{"formula": "Mg2OSe", "sg": "Pmmn", "xc": "r2SCAN meta-GGA", "me* [mₑ]": 0.27}
{"formula": "LiIn2PaSe4", "sg": "P2/m", "xc": "r2SCAN+rVV10", "me* [mₑ]": 3.50}